Calculated properties

compound, case, functional, remark, result
monoclinic ZrO2(-111) after fluorination to a coverage of 18.0 F/nm², "recoil ejection of F from the surface, momentum imparted along the outward normal to F lying 0.86 Å below the uppermost atom and held to the surface by 2 F-Zr bonds, 1.33 nm² surface cell at 0 K", r2SCAN+rVV10 on r2SCAN geometries, not checked against measurements, energy required to fully detach neutral F without re-optimisation of any atomic positions 6.97 eV
"rearranged form of amorphous Si3N4 with NH2 and NH, then modified (added HCl: 0.9 per nm²)", "recoil ejection of SiCl from the surface, kick along the outward normal to the group SiCl as a whole, which has 3 Si-N bonds to the surface and whose Si lies 2.31 Å below the highest atom, 1.16 nm² cell at 0 K", r2SCAN, not checked against measurements; a learned potential made the glass, energy to remove a neutral SiCl fragment to infinity without any relaxation 12.19 eV
"initially bare monoclinic HfO2(-111), then modified (O replaced by 2 Br: 0.8 per nm²)", "recoil ejection of HfBr from the surface, kick along the outward normal to the group HfBr as a whole with ligands that it shared with its neighbours, which has 6 Hf-O and 1 Br-Hf bonds to the surface and whose Hf lies 2.67 Å below the highest atom, 1.31 nm² cell at 0 K", r2SCAN, not checked against measurements, energy to remove a neutral HfBr fragment to infinity without any relaxation 21.65 eV
O-modified Al(110) (4.4 O nm⁻² added to the bare surface), "recoil ejection of O from the surface, outermost O atom with 2 O-Al bonds to the surface, recoil along the outward surface normal, 0.90 nm² cell, 0 K", r2SCAN+rVV10 on r2SCAN geometries, the same calculation in r2SCAN missed its lab check on differences between elements' cohesive energies, energy required to fully detach neutral O without re-optimisation of any atomic positions 8.59 eV
"rearranged form of fluorinated β-Ga2O3(010), with terminal F and bridging F", "recoil ejection of F from the surface, kick 25° from the outward normal at a random open azimuth to the outermost F, which has 1 F-Ga bond to the surface, 1.37 nm² cell at 0 K", HSE06 on r2SCAN geometries, not checked against measurements, energy required to fully detach neutral F without re-optimisation of any atomic positions 5.06 eV
initially clean TiN(100) with 11.2/nm² of its N exchanged for O, "recoil ejection of O from the surface, outermost O atom with 4 O-Ti bonds to the surface, recoil along the outward surface normal, 0.71 nm² cell, 0 K", r2SCAN, not checked against measurements, energy required to fully detach neutral O without re-optimisation of any atomic positions 8.81 eV
H-capped Si0.5Ge0.5(100)-(2×1) surface (one H per dimer atom) to which 13.1 O per nm² have been added, "recoil ejection of SiO2(OH)2 from the surface, kick along the outward normal to the group SiO2(OH)2 as a whole with ligands that it shared with its neighbours, which has 1 O-Ge and 1 O-Si bonds to the surface and whose Si lies 1.80 Å below the highest atom, 1.22 nm² cell at 0 K", r2SCAN+rVV10 on r2SCAN geometries, not checked against measurements, energy to remove a neutral SiO2(OH)2 fragment to infinity without any relaxation 10.53 eV
amorphous SiO2 with surface densities of 2.1 OSi(CH3)3 per nm² and 2.1 OH per nm², "recoil ejection of Si(CH3)3 from the surface, Si(CH3)3 recoiling as a unit along the outward normal, bound to the surface by 1 Si–O bond, its Si initially 2.09 Å below the uppermost atom, 1.45 nm² supercell at 0 K", r2SCAN+rVV10 on r2SCAN geometries, not checked against measurements; a learned potential made the glass, energy to remove a neutral Si(CH3)3 fragment to infinity without any relaxation 6.39 eV